DFT results

Crystal; Space group; Functional; Result; expt.
B2 RbCl; -; r²SCAN+rVV10 shifted to the HSE06 gap; "static refractive index n(0) 1.64; high-frequency relative permittivity 2.69; index of refraction n for 589 nm light 1.66; Vd 52; direct optical absorption onset E_onset at 1 μm⁻¹ 6.61 eV; calculated absorption edge offset above Eg 0.11 eV"; "RbCl (cubic, Fm-3m): refractive index = 1.4936 (at 589 nm); RbCl (rock-salt, Fm-3m): electronic permittivity = 2.19 (square of optical refractive index)"
NbVW2S8; Pmm2; r²SCAN+rVV10; calculated band gap 0.00 eV; -
SrMnSbO6; P312; r²SCAN+U; "C11 187 GPa; C12 132 GPa; C13 60.4 GPa; C33 111 GPa; C44 40.9 GPa; C15 16.9 GPa"; -
La2FePdN; P4/mmm; r²SCAN; "C11 160 GPa; C12 62.8 GPa; C13 44.3 GPa; C33 230 GPa; C44 25.9 GPa; C66 34.7 GPa"; -
Hf2NbZn6; P6/mmm; r²SCAN; "ε2^inter(3 eV) 12; ε2^inter(5 eV) 15"; -
YMgNiPd; F-43m; r²SCAN; "bare conduction-electron plasma energy Ep 5.86 eV; lowest volume plasmon energy Ep 12.82 eV; plasmonic FOM (−Re ε/Im ε) at 633 nm 0.90; solar absorptance αs (opaque) 30 %; visible transmittance T_vis at a film thickness of 10 nm 44 %; average interband ε₂ between 800 and 2500 nm 22"; -
TlPaSe3; R-3; r²SCAN+rVV10 shifted to the HSE06 gap; "calculated absorption edge offset above Eg 0.20 eV; direct optical absorption onset E_onset at 10 μm⁻¹ 2.16 eV; α_dir(589 nm) 8.5 per μm; ideal solar cell efficiency η (thickness L = 0.5 μm, direct absorption) 25.9 %"; -
In2ZrSe3; P21/m; r²SCAN+rVV10; C46 -5.7 GPa; -